First-principles data

ZnO in F-43m (+1.2% uniaxial strain along [001]) was studied in GW (G₀W₀@r2SCAN), where its calculated minimum direct band gap equals 2.291 eV. Experiment gives unstrained ZnO (zinc blende, F-43m) a band gap of 3.27 eV.